## NiIr$_{3}$ (space group I4/mmm)
r²SCAN results
shortest Ir–Ir distance: 2.66 Å
distance between the nearest nickel and iridium atoms: 2.66 Å

## CuAgGa2 (space group R3m)
r²SCAN results
distance between the nearest copper and gallium atoms: 2.56 Å
distance between the nearest silver and gallium atoms: 2.81 Å

## Fe$_{4}$Ir$_{2}$InSi (space group P$\bar{4}$m2)
r²SCAN results
distance between the nearest iron and iridium atoms: 2.49 Å
distance between the nearest iridium and silicon atoms: 2.49 Å
shortest Fe–Fe distance: 2.53 Å
distance between the nearest iron and indium atoms: 2.67 Å

## RhGa$_{2}$Al$_{6}$ (space group P$\bar{6}$2m)
r²SCAN results
distance between the nearest rhodium and aluminum atoms: 2.52 Å
distance between the nearest gallium and aluminum atoms: 2.59 Å

## CaGa$_{2}$As$_{2}$ (space group P6$_{3}$/mmc)
r²SCAN results
shortest Ga–Ga distance: 2.45 Å
distance between the nearest gallium and arsenic atoms: 2.52 Å
distance between the nearest calcium and arsenic atoms: 3.00 Å

## KNiRhBr$_{6}$ (space group P312)
r²SCAN+U+rVV10 results
distance between the nearest rhodium and bromine atoms: 2.49 Å
distance between the nearest nickel and bromine atoms: 2.55 Å
distance between the nearest potassium and bromine atoms: 3.21 Å

## BiMgInBr$_{6}$ (space group P$\bar{3}$1c)
r²SCAN+rVV10 results
distance between the nearest magnesium and bromine atoms: 2.68 Å
distance between the nearest bismuth and bromine atoms: 2.87 Å
distance between the nearest indium and bromine atoms: 3.23 Å

## Pb$_{2}$EuAtF$_{5}$ (space group P4/nmm)
r²SCAN results
distance between the nearest lead and fluorine atoms: 2.26 Å
distance between the nearest europium and fluorine atoms: 2.66 Å
distance between the nearest lead and astatine atoms: 3.66 Å

## SrAuGa$_{2}$Sn (space group Imm2)
r²SCAN results
distance between the nearest gold and gallium atoms: 2.52 Å
distance between the nearest gallium and tin atoms: 2.75 Å
distance between the nearest strontium and gallium atoms: 3.41 Å

## NbCuGe (space group Pnma)
r²SCAN results
distance between the nearest copper and germanium atoms: 2.39 Å
distance between the nearest niobium and germanium atoms: 2.69 Å

## NaNpWO$_{4}$(SO$_{4}$) (space group C2)
r²SCAN+U results
distance between the nearest sulfur and oxygen atoms: 1.49 Å
distance between the nearest tungsten and oxygen atoms: 1.78 Å
distance between the nearest neptunium and oxygen atoms: 2.40 Å
distance between the nearest sodium and oxygen atoms: 2.45 Å

## ScPtSi$_{2}$ (space group Cmcm)
r²SCAN results
distance between the nearest platinum and silicon atoms: 2.34 Å
shortest Si–Si distance: 2.34 Å
distance between the nearest scandium and silicon atoms: 2.88 Å